| Compound | Case | Functional | Remark | Isotropic average Tr(A)/3 of the ⁶⁹Ga hyperfine tensor [MHz] | Principal value of A(⁶⁹Ga) with the smallest magnitude [MHz] | Intermediate-magnitude principal value of the ⁶⁹Ga hyperfine tensor [MHz] | Largest-magnitude principal value of the ⁶⁹Ga hyperfine tensor [MHz] |
|---|---|---|---|---|---|---|---|
| amorphous form of Ga₂O₃ | Ga atom (neighbours O at 1.82, 1.84, 1.87 and 1.87 Å; nearest metal Ga at 3.09 Å; 4.13 Å from the defect) at an O vacancy holding one H (charge 0; as H on metal; the missing O was bonded to 3 Ga; nearest metals Ga at 1.7 Å, Ga at 2.5 Å, Ga at 2.7 Å, Ga at 3.2 Å and Ga at 3.7 Å) | LAK on r2SCAN geometries | not checked against measurements; a learned potential made the glass; the isotropic part lacks core polarization; this form is never the stable one in HSE06 | 70.5 | 67.8 | 68.2 | 75.7 |